DFT results

SevenNet-l3i5 (machine-learned potential) predicts that Bi$_4$SO$_3$Te$_2$ in #21 has a formation energy of -0.6 eV atom⁻¹.

r²SCAN+SOC predicts that Mg$_3$La$_3$Pd$_2$In(10-10) surface in #189 (13.0 Å film) has a density of states N(E) averaged over approximately E$_F$ ± 0.2 eV of 0.803 states/eV per atom.

DFT-LDA predicts that an Y dopant on a U site in UCuSb in #194 (1 in 12) (remark: doubtful: it includes the strain energy of another functional's geometry) has a substitution energy E$_{sub}$ of -1.3 eV.

PBEsol+DMFT gives a neutral H interstitial defect in Mg$_2$Y$_3$CrS$_8$ in #166 (28-atom cell) a maximum PM-phase persistent d-shell moment of 3.910 μ_B and a largest instantaneous d-shell moment m$_{inst}$ of 4.022 μ_B.

GGA-PBEsol predicts that V$_2$MoCr(110) surface in #225 (6.3 Å film) has a work function of 4.8 eV.

PBEsol+DMFT predicts that the neutral Hf vacancy in Hf$_2$CoAl$_3$ in #194 (36-atom cell) has a maximum PM-phase persistent d-shell moment of 0.369 μ_B and a largest instantaneous d-shell moment m$_{inst}$ of 1.454 μ_B.

GGA-PBEsol gives a film with its surfaces parallel to the (11-20) planes of RbCrVCl$_6$ (about 9 Å thick, with I for the outermost Cl) a largest local spin magnetic moment μ$_{spin}$ of 3.438 μ_B.

r²SCAN gives Sc substituting for Ca in CaWO4 in I41/a (1 in 8) a lattice parameter a of 5.195 Å, a unit-cell edge length c of 11.23 Å, a mean dopant–neighbour distance over the 8 closest atoms of 2.272 Å and a ΔV/V (per-atom volumes) of -2.732 %.

HSE gives a 2D sheet of TaMo₃ReS₁₀ an electron affinity (EA) of 4.5 eV.

GGA-PBEsol predicts that NbMo$_2$Rh in #40 has a cell volume per atom of 16 Å3/atom.

HSE predicts that a Cu dopant on a Mg site in double perovskite MgLa$_2$PtO$_6$ (1 in 4) has a substitution energy E$_{sub}$ of 4.8 eV.

GGA-PBEsol predicts that TaMoN in #129 has a density of states N(E) averaged over approximately E$_F$ ± 0.4 eV of 0.280 states/eV per atom.

HSE predicts that TaPd$_3$(001) surface in #11 (9.0 Å film) (remark: doubtful: it includes the strain energy of another functional's geometry) has a surface formation energy of 2.0 J/m2.

PET-OMat-S (machine-learned potential) predicts that InAl3As3Sb in P3m1 has a Voigt–Reuss–Hill shear modulus of 30.27 GPa, a Hill-averaged Young's modulus of 76.83 GPa, a c$_{11}$ of 97.82 GPa, a c$_{12}$ of 37.56 GPa, a c$_{13}$ of 28.54 GPa and a c$_{33}$ of 114.2 GPa.

DFT-LDA predicts that Ti$_2$FeIn(110) surface in #123 (8.2 Å film) has a density of states N(E) averaged over approximately E$_F$ ± 0.2 eV of 0.993 states/eV per atom.

TM gives Pd$_4$BiAs$_3$(010) surface in #44 (18.0 Å film) a density of states N(E) averaged over approximately E$_F$ ± 0.2 eV of 0.521 states/eV per atom.

BEEF-vdW gives a Si dopant on an Al site (14-fold site) in ScTiNi$_4$Al$_2$ in #123 (1 in 8) (remark: doubtful: it includes the strain energy of another functional's geometry) a substitution energy E$_{sub}$ of 0.0 eV.

r²SCAN gives Al$_5$As$_3$PSb in #8 a bulk modulus B$_0$ of 74 GPa.

PET-MAD-S 1.6 (machine-learned potential) gives a P dopant on a Ge site in Si$_7$C$_5$Ge$_2$ in #44 (1 in 4) a substitution energy E$_{sub}$ of -1.3 eV.

HSEsol+SOC predicts that Zr$_2$AuAg in #123 has a density of states N(E) averaged over approximately E$_F$ ± 0.2 eV of 0.929 states/eV per atom and an avg. Fermi velocity v$_F$ of 5.260 10⁵ m/s.

PET-MAD-S 1.6+D3(BJ) (machine-learned potential) gives the (101) surface of LaNbO4 in I41/a (4.9 Å film) a surface formation energy of 1.1 J/m2.

r²SCAN predicts that a two-dimensional crystal of Pd$_2$S$_3$ in #59 (2 layers) has an electron affinity (EA) of 4.7 eV.

PET-OMAD-S (machine-learned potential) gives a neutral Sb-on-P antisite defect in InGaPSb in #24 (32-atom cell, from the pure elements) a formation energy of 0.5 eV.

HSE predicts that a film with its surfaces parallel to the (100) planes of PdAu$_4$In (about 9 Å thick (on the ordered crystal's own axes), with Ag for the outermost Au) has a calculated band gap of 0.0 eV.